Formula	System	Theory	Remark	Nuclear quadrupole coupling constant C_Q of ⁷¹Ga [MHz]	Electric field gradient asymmetry parameter
amorphous InGaZnO4 (cooled at 270 K/ps)	Ga atom (bonded to 4 O; 3.50 Å from the defect) at interstitial H (charge -1; as a hydroxyl; nearest metals Zn at 2.4 Å, Zn at 2.5 Å, Ga at 2.5 Å, Zn at 2.9 Å and Zn at 3.1 Å)	r²SCAN	such values missed their lab check; a learned potential made the glass; metals trap two of the electrons, and in HSE06 such forms are almost never as stable as charge +1	17.5	0.08